crystal  space group  case  method  defect formation energy [eV]
SnGe₃Si₁₂  Cm  Siᵢ×, relative to the pure elements, supercell of 48 atoms  PBEsol  2.22